Simulation summary

Crystal  Symmetry  Theory  Result  experimental value
trigonal BiSc2ZrS2  P-3m1, No. 164  r2SCAN meta-GGA  enthalpy of formation -1.5 eV/atom  -
tetragonal Zn4CrN4S  I-4, No. 82  HSE06 hybrid DFT  calculated Eg 2.1 eV  -
Nb8Sn3C6  P-6m2  r²SCAN+rVV10  enthalpy of formation -0.6 eV/atom  -
orthorhombic PdSi  -  r2SCAN meta-GGA  theoretical density 7.56 g cm⁻³; energy relative to competing phases 3 meV/atom; atomization energy per atom 4.89 eV/atom; Fermi-level density of states 0.25 per eV per atom  density = 7.76 g/cm³ (MnP type)